Simulation summary

1. Os deposited on AlSb(110): r²SCAN interface energy per unit area 1.47 J/m^2
2. HfSi2 deposited on ZnO(10-10): r²SCAN interface energy per unit area -1.83 J/m^2